Computed values

hybrid DFT (HSE06) predicts that Cd5Te4S (R3m, no. 160) has a calculated Eg (direct) of 1.13 eV, a calculated energy gap including spin-orbit interaction of 0.83 eV and a calculated min. direct gap (incl. SOC) of 0.83 eV. hybrid DFT (HSE06) gives Sr2CaRh3O8 (R3m, no. 160) a calculated Eg (direct) of 0.23 eV. hybrid DFT (HSE06) predicts that Zr6Nb2O17 (C2, no. 5) has a calculated Eg (direct) of 4.55 eV and a calculated energy gap including spin-orbit interaction of 4.46 eV. GW (G0W0@r²SCAN) predicts that BaSrHfSnO6 (F-43m) has a calculated Eg (direct) of 6.40 eV, a quasiparticle weight at the valence band maximum of 0.77, a Z_CBM of 0.84, a calculated energy gap including spin-orbit interaction of 6.40 eV and a calculated min. direct gap (incl. SOC) of 6.40 eV. DFT (r2SCAN) gives Tl3AgCr4O14 (C2/c) a calculated Eg (direct) of 1.90 eV and a calculated energy gap including spin-orbit interaction of 1.86 eV. hybrid DFT (HSE06) gives TlGdMnS3 (Cmcm, no. 63) a calculated Eg (direct) of 2.88 eV and a calculated energy gap including spin-orbit interaction of 2.75 eV. hybrid DFT (HSE06) predicts that Li4OsO5 (I4/m, no. 87) has a calculated Eg (direct) of 1.84 eV. r²SCAN+rVV10 predicts that Ba2PdUS6 (C2/m, no. 12) has a calculated Eg (direct) of 0.54 eV and a calculated energy gap including spin-orbit interaction of 0.44 eV.